Simulation summary

amorphous InGaZnO₄ quenched at 270 K/ps, Ga atom (bonded to 4 O; 3.48 Å from the defect) at an O vacancy holding one H (charge -1; as H on metal; the missing O was bonded to 2 In and 2 Ga; nearest metals Ga at 1.8 Å, Ga at 2.3 Å, In at 2.5 Å, Zn at 3.4 Å and In at 3.5 Å); r2SCAN meta-GGA (remark: not checked against measurements; a learned potential made the glass; the structure isn't a minimum in HSE06; it may ionize in a larger cell; metals trap two of the electrons, and in HSE06 such forms are almost never as stable as charge +1; includes a lasting rearrangement of the glass; without the cell's charged background, about 0.2 eV higher per unit of positive charge; with the core hole its sign may differ); Ga 1s XPS binding energy shift (initial-state approximation) referenced to the mean of all Ga sites in the defect-free film 0.35 eV; Ga 1s binding energy shift in the initial-state approximation, relative to the same atom without the defect -0.28 eV